First-principles data

We ran DFT-HSE06 on Fe on C's site in C (Fd-3m) (charge +1, spin 1/2, about D2d symmetry, nucleus: C with 4 C at 1.54 Å, 3.56 Å from the atom with the most spin, mean of 2 alike) and found that its A(¹³C) principal value (smallest in magnitude) is -0.10 MHz, its intermediate-magnitude principal value of the ¹³C hyperfine tensor is -0.18 MHz, its largest-magnitude principal value of the ¹³C hyperfine tensor is 1.51 MHz and its core-polarization contribution to the ¹³C isotropic hyperfine coupling constant is -0.03 MHz.
We ran r2SCAN on HSE06 geometries on the complex formed by a substitutional Te impurity and an O interstitial in diamond cubic Si (charge +1, spin 1/2, about Cs symmetry, nucleus: Si with 3 Si at 2.33 to 2.34 Å and 1 Te at 2.58 Å, 4.44 Å from the atom with the most spin) (remark: probably depends on the cell's size) and found that its local spin population from Voronoi analysis is 0.068 electrons.
We ran binary-encounter-Bethe (BEB) theory on Hartree-Fock orbitals with an ωB97M-V threshold on gaseous MgF(NH2) (name: amidofluoromagnesium) (remark: this method missed its lab check) and found that its maximum total electron ionization cross section σ_max is 6.02 Å².
When Cl diffusion along the Σ5(310)[001] STGB in fcc Ag is calculated with DFT-r2SCAN (remark: this method missed its lab check), the vacancy-mediated migration barrier of substitutional Cl on Ag sites along [001], as an Cl–vacancy pair is 0.71 eV, the vacancy-mediated migration barrier of substitutional Cl on Ag sites along [1-30], as an Cl–vacancy pair is 0.82 eV, the Cl interstitial(cy) migration barrier along [001] is 0.42 eV and the Cl interstitial(cy) migration barrier along [1-30] is 0.65 eV.
We ran r2SCAN+rVV10 on Sr,W co-doped antipolar orthorhombic Pbca HfO2 with 3.12% Sr and 3.12% W on the cation sites (0 GPa, Hf30SrWO64 quasirandom supercell, single configuration) and found that its ECN(Sr) is 6.8, its mean interatomic distance from Sr to its bonded neighbors is 2.384 angstrom, its ECN(Hf) is 6.8, its mean interatomic distance from Hf to its bonded neighbors is 2.133 angstrom, its ECN(W) is 6.5 and its mean interatomic distance from W to its bonded neighbors is 1.981 angstrom.
When an O atom (neighbours Ga at 1.87 Å (which has 4 O), Ga at 1.89 Å (4 O), Zn at 2.10 Å (4 O); 2.52 Å from the defect) at an O vacancy with one H 3.9 Å away (charge -1; as H on metal; the missing O was bonded to 2 Ga and 1 Zn; the metals nearest to the vacant site are Zn at 1.2 Å, Ga at 1.8 Å, Ga at 2.2 Å, Zn at 3.1 Å and Zn at 3.6 Å) in amorphous oxide with a metal composition of In:Ga:Zn = 1:3:2 is calculated with LAK on r2SCAN geometries (remark: such values missed their lab check; a learned potential made the glass; metals trap two of the electrons, and in HSE06 such forms are almost never as stable as charge +1; includes a lasting rearrangement of the glass), the ¹⁷O C_Q is 5.94 MHz and the ηQ is 0.73.
We ran DFT-r2SCAN on Al diffusion along the coincidence interface of Cu(111) with Al-terminated wurtzite AlN(0001) (matched at 13:9 surface cells, rotated by 13.9°, AlN strained by -2.2% and -2.2%) (remark: this method missed its lab check; an idealized interface) and found that its activation energy Q for diffusion parallel to [-101], incl. any defect formation is 1.85 eV, its activation energy Q for diffusion parallel to [1-21], incl. any defect formation is 1.85 eV, its activation energy difference relative to bulk diffusion, along the easiest direction is -0.04 eV and its segregation-corrected activation energy difference, Qgb + E_seg − Q_bulk (easiest direction) is -0.03 eV.
When the second transition state in the aqueous oxidation of the Ge-Sn bond of GeF3-SnH3 (a cluster model of GeSn) by H2O2 (3 further explicit waters, etchant at 1 mol/L, multistep oxidation; at this point: Sn-O forms, Ge-Sn breaks and Ge-O breaks) is calculated with B3LYP-D4/C-PCM, the interatomic distance r(Ge-Sn) for the bond to the departing group is 3.033 angstrom and the magnitude of the imaginary frequency ν‡ is 143 cm⁻¹.
We ran harmonic transition-state theory on rev-vdW-DF2 on cyclo[C(CH2CH)CHCHCHCH]* + O* → cyclo[C(CH2C)CHCHCHCH]* + OH* on Ir(100) (remark: this method missed its lab check on barriers; a lower minimum lies just before the saddle) and found that its log10 of the forward rate constant in s⁻¹ at 200 °C, per site at unit coverages is 9.3, its log10 of the forward rate constant in s⁻¹ at 300 °C, per site at unit coverages is 9.9 and its log10 of the forward rate constant in s⁻¹ at 400 °C, per site at unit coverages is 10.3.
We ran DD-PBE0 on HSE06 geometries on the complex formed by Al on the Si site and Mg on the Si site in beta-Si3N4 (P6_3/m, #176) (charge 0, spin 1/2, about C1 symmetry, nucleus: N with 3 Si at 1.72 to 1.73 Å, 2.74 Å from the atom with the most spin) and found that its a_iso(¹⁴N) is 1.42 MHz, its axial part b of the ¹⁴N hyperfine interaction (A∥ = a_iso + 2b) is 2.24 MHz, its ¹⁴N nuclear quadrupole coupling constant is -2.17 MHz and its local spin population from Voronoi analysis is 0.037 electrons.
When an O atom (bonded to H and C, and to Hf of the surface; donating an H bond to O) of intact adsorbed EtOH on bare amorphous HfO2 (coverage 0.84 per nm²) is calculated with HSE06 ΔSCF on r2SCAN+rVV10 geometries (remark: not checked against measurements; one small patch, and a learned potential made the glass; at best metastable, as a reacted form is lower), the core-level O 1s binding-energy shift relative to O bonded to H and C in gaseous EtOH is -0.89 eV.
We ran ωB97M-V//r2SCAN+rVV10 on BCl3 adsorbed on bare monoclinic ZrO2(001) (coverage 0.93 per nm², reacted: split into BCl2 (on O and Zr) and Cl (on Zr), 1 B-Cl bond opened) (remark: not checked against measurements; the surface is metastable, as it has a lower form; other products may be lower) and found that its energy of reactive adsorption from the gas phase, negative for exothermic adsorption is -4.80 eV.
We ran DFT-r2SCAN on TiSi2 (Strukturbericht C54), (131) twin boundary, Ni on Ti site (on the Ti site 0.4 Å from the boundary plane, 1 solute atom per 0.73 nm², a < b < c setting) (remark: not checked against measurements) and found that its E_seg relative to a substitutional site in bulk TiSi2 (negative if bound) is 0.09 eV.
When an O atom (bonded to 1 Ga and 2 Zn; 3.10 Å from the defect) at an O vacancy (charge 0; the missing O was bonded to 1 In, 1 Ga and 2 Zn; nearest metals Ga at 1.6 Å, Zn at 1.7 Å, In at 2.1 Å, Zn at 2.6 Å and Ga at 3.3 Å) in amorphous oxide with a metal composition of In:Ga:Zn = 1:1:4 is calculated with DFT-r2SCAN (remark: not checked against measurements; a learned potential made the glass; with the core hole its sign may differ), the initial-state O 1s core-level binding energy shift relative to the O average in the defect-free film is -0.10 eV and the O 1s BE shift (initial state only, same atom, defective minus pristine) is -0.16 eV.
We ran DFT-PBEsol on wurtzite AlN with Zn on 16.7% of the cation sites and Si on 16.7% of the cation sites ((0001) film at +2% biaxial strain, one quasi-random Al32Zn8Si8N48 cell, uniform polarization reversal through the layered hexagonal structure) (remark: the same calculation in r2SCAN+rVV10 missed its lab check; real films switch at far lower fields) and found that its intrinsic coercive field from the maximum slope of the switching path, forward is 31.7 MV/cm and its intrinsic coercive field for backward switching, from the steepest slope of the energy path is 31.6 MV/cm.
We ran PBEsol ΔSCF on r2SCAN+rVV10 geometries on a surface Ta atom (bonded to 10 Ta, and to 2 Cl of the adsorbate; level with the adsorbate-free surface's top heavy atom) beside reacted WCl5 (split into ClW (on Ta) and 4 × Cl (on Ta)) on bare Ta(110) (coverage 0.81 per nm²) (remark: its lab check passed, but had no case like this; other products may be lower) and found that its binding energy of the Ta 4f7/2 photoemission line (zero at the Fermi level, calibrated using one measured line) is 22.17 eV and its Ta 4f7/2 binding energy shift relative to the substrate peak is 0.61 eV.
When the reaction Rh(hfac)(CO)2* → Rh(CF3C(O)CC(CF3)O)(CO)2* + H* on Rh(111) precovered with 15.9 Zn per nm² (1.57 nm² cell, hfac: hexafluoroacetylacetonate) is calculated with harmonic transition-state theory on RPBE//rev-vdW-DF2 (remark: the barrier may be too high, as the path starts above the reactants' lowest state; may be too fast, as any rise to the separated fragments isn't counted; the reactant is unbound in this method, so this means little), the log10(kf/s⁻¹) at 200 °C is -13.3, the log10(kf/s⁻¹) at 300 °C is -8.5 and the log10(kf/s⁻¹) at 400 °C is -5.0.
We ran DD-PBE0 on HSE06 geometries on Rh on the Sn site in rutile SnO2 (charge 0, spin 1/2, about D2h symmetry, nucleus: O with 1 Rh at 1.97 Å and 2 Sn at 2.10 Å, 1.97 Å from the atom with the most spin, mean of 2 alike) and found that its Fermi contact hyperfine coupling a_iso of ¹⁷O is -8.22 MHz, its A_dip(¹⁷O) (A∥ = A_iso + 2A_dip) is -16.9 MHz, its quadrupolar coupling constant χ of oxygen-17 is 5.81 MHz and its local spin population from Voronoi analysis is 0.096 electrons.
When Rh cluster with 2 atoms on Al(111) (lowest-energy configuration found, surface reaction allowed) is calculated with r2SCAN+rVV10 (remark: it reacts with the surface, and a lower structure may well be missing), the binding energy of the cluster to the surface, relative to the free cluster in the same frozen geometry (positive if bound) is 12.98 eV.
We ran DD-r2SCAN on Pb on the Zn site in wurtzite ZnO (P6_3mc, #186) (most stable geometry for each charge state) (remark: not checked against measurements) and found that its charge-state +1 relaxation volume, Fermi level pinned to the valence band edge is 13.5 Å^3, its relaxation volume in charge state +1 with the Fermi level at the conduction band minimum is 16.0 Å^3, its formation energy shift per percent of tensile biaxial (001) strain, q = +1, at EF = EV is -146 meV/% and its strain derivative of the defect formation energy under uniaxial tension along [100], charge state +1, Fermi level at the VBM is -40 meV/%.
When Be on Si's site next to Mg on Si's site in 4H-SiC (P63mc) (4H polytype, charge -1, spin 1/2, on the hexagonal site of Si and the hexagonal site of Si, about C1 symmetry, nucleus: Si with 4 C at 1.84 to 1.91 Å, 1.87 Å from the atom with the most spin) is calculated with PBEsol on HSE06 geometries (remark: may be spin-contaminated), the local spin population from Voronoi analysis is 0.012 electrons.
When the reaction Fe* + SiF4(g) → [1 Si in Fe's place, with 1 F adsorbed]* + FeF3(g) at a top Fe atom (originally bonded to 5 O) on bare α-Fe2O3(01-12) (1.35 nm² cell) is calculated with ωB97M-V//r2SCAN+rVV10 (remark: not checked against measurements; a state may be metastable), the reaction energy of the conversion is 1.96 eV.
We ran DFT-r2SCAN on an additional F atom in a-Ta75Si25 (in one cell, at the highest saddle of the easiest endless path, with nearby atoms Ta 2.08, Ta 2.11, Ta 2.16, Ta 2.63 Å away, without zero-point energy) (remark: not checked against measurements; for H in metallic glasses such barriers are mostly above the measured ones; a learned potential made the glass) and found that its per-atom permeation barrier relative to gaseous F2 is -0.66 eV and its activation energy for diffusion is 1.68 eV.
We ran r2SCAN+rVV10 with HSE06 band edges on Sb on the Se site in ordered GeSe0.75S0.25 (P-1, #2) (ordered-alloy cell, site 2i, Ge coordination number 3, mean interatomic distance to these Ge atoms 2.57 Å) (remark: a further charge may be stable; this method missed its lab check) and found that its max. stable charge state q is 0.00 e and its lowest stable charge state is -1 e.